Simulation summary

When AgBa2O2I2 (#139) is calculated with r2SCAN+rVV10, the ΔE_f is -1.90 eV/atom.